Simulation summary

r2SCAN + spin-orbit coupling run on Sr6GeO8 [Fm-3m], p-type conduction finished: 600 K Seebeck coefficient when doped to 1e+18 carriers per cubic centimeter = 776 μV K⁻¹, 600 K Seebeck coefficient when doped to 1e+19 carriers per cubic centimeter = 578 μV K⁻¹, 600 K Seebeck coefficient when doped to 1e+20 carriers per cubic centimeter = 380 μV K⁻¹, 600 K Seebeck coefficient when doped to 1e+21 carriers per cubic centimeter = 182 μV K⁻¹
r2SCAN run on SrPtRuO6 [P312], at 300 kelvin (remark: metallic, and in good metals electrons carry most of the heat; the lattice part leaves out scattering by electrons, so may be too high) finished: phononic part of the thermal conductivity for heat flow along the crystallographic a axis = 6.9 W/mK, lattice thermal conductivity along the b axis = 6.9 W/mK, lattice thermal conductivity κ_l in the c direction = 3.0 W/mK
r2SCAN run on Ca4Al2Si2O11 [C2], at 300 kelvin finished: median heat-carrier MFP = 9.5 nm, κ-weighted median phonon speed = 3.8 km/s, median lifetime of heat-carrying phonons = 2.2 ps
r2SCAN+rVV10 run on TiP2O6F2 [P-3], at 300 kelvin finished: κ_L = 3.7 W/mK, κ_lat without phonon-isotope scattering = 3.7 W/mK, lattice thermal conductivity κ_L for 100 nm grains = 2.8 W/mK, thermal diffusivity α (lattice only) = 1.8 mm²/s, isochoric volumetric heat capacity = 2.11 MJ/(m³ K), heat-capacity-weighted anharmonic linewidth-to-frequency ratio in percent = 3.0
r2SCAN and PBEsol+U run on CuCrS2 [R3m] finished: frequency of the highest polar LO mode = 410 cm⁻¹
r2SCAN run on Tb2CuGe4O12 [P-1] finished: phonon cutoff frequency = 899 cm⁻¹, highest zone-center longitudinal optical phonon frequency = 896 cm⁻¹, average phonon frequency = 384 cm⁻¹, equivalent Debye temperature for the first phonon frequency moment = 737 K, largest gap in the phonon spectrum = 158 cm⁻¹, ZPVE = 71.4 meV per atom
r2SCAN+U+rVV10 run on TlCaCo2Cl8 [P-1] finished: shortest Co–Cl bond length = 2.20 Å, shortest Ca–Cl bond length = 2.72 Å, shortest Tl–Cl bond length = 3.42 Å
r2SCAN run on La4Ga6O15 [Ima2] finished: maximum TSM electromechanical coupling k² = 9.3 %, maximum effective transverse piezoelectric stress constant of a clamped thin film = 1.28 C m⁻², maximum piezoelectric energy-harvesting figure of merit (FOM) = 7.9 GPa
r2SCAN+U run on Ca2MnRhO6 [P21/m] finished: mean Ca on-site force constant = 133 N/m, mean Mn on-site force constant = 310 N/m, mean Rh on-site force constant = 464 N/m, mean O on-site force constant = 173 N/m
r2SCAN run on Mg4V2O9 [P-3c1] finished: frequency of the highest polar LO mode = 823 cm⁻¹
r2SCAN run on Zn3BeTe4 [P-43m] (remark: signs depend on the cell's orientation) finished: d14 coefficient for second-harmonic generation = 35.0 pm/V
r2SCAN run on P2Te2O9 [Cc], at 300 kelvin finished: frequency ω at which the normalized cumulative κ_L of 100 nm grains reaches 50% = 53 cm⁻¹, frequency ω at which the normalized cumulative κ_L of 100 nm grains reaches 90% = 182 cm⁻¹
r2SCAN run on ilmenite-type ZnTiO3 [R-3] finished: valence band edge slope dE_v/dT at 300 K with fixed lattice parameters = 0.32 meV/K, zero-point renormalization of the valence band maximum at fixed lattice parameters = 258 meV, electron–phonon renormalisation of the valence band maximum at 300 K with fixed lattice parameters = 301 meV
r2SCAN run on YSc3(BO3)4 [P-1], at 300 kelvin finished: frequency ω at which the normalized cumulative κ_L of 100 nm grains reaches 50% = 121 cm⁻¹, frequency ω at which the normalized cumulative κ_L of 100 nm grains reaches 90% = 267 cm⁻¹
r2SCAN run on InAl2N3 [Cmc21] finished: dimensionless Fröhlich coupling strength for electrons = 0.630, polaron binding energy for electrons = 56 meV, electron effective mass including polaronic renormalisation = 0.31 mₑ, hole Fröhlich coupling constant = 1.63, binding energy E_pol of a hole polaron = 148 meV, polaron mass for holes = 2.5 mₑ
r2SCAN run on CaReO4Cl·2H2O [Cmcm] finished: shortest O–H bond length = 0.98 Å, shortest Re–O bond length = 1.72 Å, shortest H–Cl bond length = 2.17 Å, shortest Ca–O bond length = 2.36 Å